Computed values

At the DFT (PBE) level, tetragonal VTiO$_4$ (I$\bar{4}$m2) shows a density of electronic states g(E) within roughly 0.2 eV on either side of the Fermi level of 0.509 states/eV per atom, an electron spin polarization in an energy window around E$_F$ of 94.88 % and a largest atomic spin magnetic moment of 0.934 μB. At the DFT (PBEsol) level, a (10$\bar{1}$0)-oriented surface of alpha-Hf (13.7 Å thick film) shows a density of electronic states g(E) within roughly 0.2 eV on either side of the Fermi level of 1.167 states/eV per atom.